At the GGA-PBEsol level, LiTa11Si24 (C2) shows an incompressibility of 185 GPa.

At the r²SCAN level, Cu$_4$SiP$_8$ (I4$_1$/a) shows a shear modulus G of 61 GPa and a Young's modulus of elasticity of 150 GPa.

At the r2SCAN+rVV10 level, a MnGe$_2$Te$_4$(0001) slab (R$\bar{3}$m) shows a WF of 4.8 eV.

According to r2SCAN, against HSE06's band edges, an interstitial nitrogen atom (N$_{\mathrm{i}}$) in BaMgO$_2$ (P3$_1$21) has a donor level below the CBM of 2.79 eV, an acceptor charge transition level referenced to the VBM of 2.79 eV and a trap depth of the deepest defect level, relative to the nearest band edge of 1.92 eV.

According to a fit to the RPA's screening (on r2SCAN's bands), MgCd3Se4 (P-43m) has a range-separation parameter μ of 1.17 Å⁻¹.

At the r²SCAN level, a Dy$_4$Cu$_3$Ga(11$\bar{2}$0) slab (R$\bar{3}$m) shows a WF of 3.4 eV.

At the the study of a defect (r2SCAN, against HSE06's band edges) level, an iron atom occupying a tin lattice site (Fe$_{\mathrm{Sn}}$) in ZnIn$_2$SnO$_6$ (R3) shows a defect formation energy for a midgap Fermi level, minimized over the allowed atomic chemical potentials of 0.57 eV.

At the r2SCAN+rVV10 level, Ca$_4$CuGa$_3$ (Amm2) shows an incompressibility of 39 GPa.